alpha-Al2O3 [R-3c], Y on Al's site next to a vacancy of O, charge -1, spin 1/2, about C1 symmetry, nucleus: Al with 5 O at 1.82 to 2.05 Å, 2.7 Å from the atom with the most spin by HSE06 (remark: the isotropic part lacks core polarization) => isotropic ²⁷Al HFCC 467 MHz, ²⁷Al anisotropic hyperfine constant b (A∥ = a + 2b) 23.0 MHz
AlH(CH3)2Cl* + Cu* → Al(CH3)2Cl* + CuH* step on Al/Cu-terminated θ-phase CuAl2(101) by rev-vdW-DF2 (remark: this method puts whole depositions too far uphill; a bond is so stretched that an adsorbate may be little more than its pieces) => ΔrE for separately adsorbed species -0.05 eV
interfacial As dangling bond (two Ga and one As back-bond) in Al2O3 on As-terminated GaAs(001), 1.2 Å into the GaAs from interface 1, the upper As-terminated (001) face of GaAs against Al2O3, total charge 0, reaction: among the atoms of As• + HCl, a step that breaks Cl-H and forms As-H by HISS + transition-state theory with a kT/h prefactor (remark: one path at one site in one model; a more direct path may be much lower; not checked against measurements) => log10 of the ZPE-corrected reverse rate constant in s⁻¹ at 125 °C -12.6, log10 of the ZPE-corrected reverse rate constant in s⁻¹ at 400 °C -1.9
Cl₁ on the siloxane-bridged α-quartz SiO2(0001) surface by transition-state theory on rev-vdW-DF2 (remark: the same calculation in r2SCAN+rVV10 missed its lab check on barriers; the prefactor is assumed, and may be tenfold off; only a scale, as the barrier is under 3 kT) => site-to-site jump frequency per path along the second-easiest direction at 100 °C 3.9e+11 s⁻¹, site-to-site jump frequency per path along the second-easiest direction at 250 °C 1.3e+12 s⁻¹, site-to-site jump frequency per path along the second-easiest direction at 400 °C 2.7e+12 s⁻¹
β-gallium oxide [C2/m, no. 12], Li_Ga–Fe_Ga center, charge +1, spin 3, on the Ga site with 4 O at a mean 1.84 Å and the Ga site with 6 O at a mean 2.00 Å, about C1 symmetry, nucleus: Ga with 4 O at 1.82 to 1.90 Å, 5.42 Å from the atom with the most spin by HSE06 (remark: the isotropic part lacks core polarization) => ⁶⁹Ga A-tensor eigenvalue of least magnitude -13.0 MHz, intermediate-magnitude principal value of the ⁶⁹Ga hyperfine tensor -13.5 MHz, ⁶⁹Ga principal hyperfine coupling constant (largest in magnitude) -13.7 MHz
(111) face of bare rhodium, ordered monolayer of the alcohol C10H5F17O (R-OH → RO* + ½ H2, R = 1H,1H,2H,2H-perfluorodecyl), 2.3 × 10¹⁴ molecules/cm², 1 per cell by rev-vdW-DF2 => number of gauche dihedrals in the tail chains 0 per cell, mean count of surface attachment bonds 3 per molecule, mean d(O_mol–Rh_surf) 2.14 Å
tungsten carbide (WC) [P-6m2, no. 187], free-standing (0001) nanofilm (thickness 1.28 nm), 9 atomic planes, W termination on each side, ordered F adsorption on the top surface at 6.8 atoms nm⁻², [1-100] transport at 300 K by r²SCAN (remark: not checked against measurements) => ballistic-limit G/W (chemical potential shift Δμ = -0.2 eV) 5.39 G₀/nm, ballistic-limit G/W (chemical potential shift Δμ = -0.1 eV) 5.29 G₀/nm, ballistic-limit G/W (chemical potential shift Δμ = +0.1 eV) 5.88 G₀/nm, ballistic-limit G/W (chemical potential shift Δμ = +0.2 eV) 5.97 G₀/nm
hafnon (hafnium silicate), Y_Hf–B_Si center, most stable geometry for each charge state by DD-r2SCAN (remark: the pair may not be bound; not checked against measurements) => lowest eigenvalue of the elastic dipole tensor in charge state -2, with the Fermi level at the VBM (positive for lattice expansion) 2.2 eV, intermediate principal value of the elastic dipole tensor (positive = expansive) for charge state -2, Fermi level at the VBM 5.8 eV, maximum eigenvalue of the elastic dipole tensor Pij for q = -2 and EF = E_VBM (positive = expansive) 6.0 eV